r2SCAN run on amorphous In-Ga-Zn oxide (In:Ga:Zn = 2:3:1), 12 Zn atoms, defect-free, quenched sample 1 (remark: not checked against measurements; a learned potential made the glass) finished: mean Zn 1s core-level binding-energy shift in the initial-state approximation for the 5 sites bonded to 4 O, with respect to the mean of all Zn sites = 0.15 eV, mean Zn 1s core-level binding-energy shift in the initial-state approximation for the 6 sites bonded to 5 O, with respect to the mean of all Zn sites = 0.02 eV
DD-RSH-CAM run on CuAu-ordered AlGaAs2, substitutional Sb on the Al site (SbAl), an ordered alloy finished: minimum Sb–As interatomic distance in charge state +2 = 2.59 Å, displacement of Sb from the lattice site in charge state +2 = 0.01 Å, minimum Sb–As interatomic distance in charge state 0 = 2.69 Å, displacement of Sb from the lattice site in charge state 0 = 0.27 Å, minimum Sb–As interatomic distance in charge state -1 = 2.67 Å, displacement of Sb from the lattice site in charge state -1 = 0.95 Å
r2SCAN (VASP) run on SiC [P63mc], substitutional Zr on the Si site at the (3,1) single Shockley stacking fault on the (0001) plane, 4H polytype, Zhdanov numbers counted towards the Si face, charge 0 (remark: not checked against measurements) finished: E_seg (site nearest the SF plane vs. bulk k site, negative = bound) = 0.232 eV, segregation energy at the most favorable site near the fault (relative to the bulk cubic site, negative if bound) = -0.006 eV
r2SCAN run on Cu [Fm-3m], free-standing 1.07 nm thick (100) film, 6 atomic layers, with 7.8 F atoms/nm² adsorbed in an ordered layer on the top face finished: separation of atomic planes 1 and 2 from the top after relaxation = 1.773 Å, separation of atomic planes 2 and 3 from the top after relaxation = 1.804 Å, separation of atomic planes 3 and 4 from the top after relaxation = 1.795 Å